First-principles data

CuBaO2 in Cmcm, #63 / r2SCAN / main component V_zz of the EFG tensor at Ba: -8.51 ×10²¹ V/m² / quadrupole asymmetry parameter for barium: 0.91 / magnitude of e²qQ/h at the Ba site: 48.6 MHz / highest Ba NQR frequency: 27.5 MHz / main component V_zz of the EFG tensor at Cu: 3.67 ×10²¹ V/m² / quadrupole asymmetry parameter for copper: 0.98
Ag2CaF8 in C2/c, #15 / r2SCAN / hull distance: 55 meV per atom / atomization energy per atom: 3.34 eV per atom / mass per unit volume: 3.83 g/cc
Zr5TiZn3 in P63/mcm / r2SCAN / d_NN(Zr–Zn): 2.74 Å / Ti–Ti nearest-neighbor distance: 2.96 Å / Zr–Zr nearest-neighbor distance: 2.96 Å
ScTi6Sn4 in R-3m / r2SCAN / mean Sc Bader volume: 13.1 Å3 / mean Ti Bader volume: 13.7 Å3 / mean Sn Bader volume: 30.4 Å3